rev-vdW-DF2//r2SCAN+rVV10 predicts that the reaction C6H6O3P* + H* → PhPO3H2 at a full inhibitor layer of phenylphosphonic acid (bound by PhPO3H2 + OH* → PC6H5O3* + H* + H2O; 3.3 per nm²) on a-HfO2 with a surface OH coverage of 6.7 per nm² (simulation cell cross-section 1.19 nm²) (remark: r2SCAN+rVV10 missed its lab check on layers' densities and losses; one patch of a glass that a learned potential made) has a reaction energy (to the separated products) of 3.76 eV.